- NaBa4Bi3O (I4/mcm), +2% uniaxial strain along [001]: DFT (PBEsol) strain energy 1.639 meV per atom, tension-positive uniaxial stress 0.774 GPa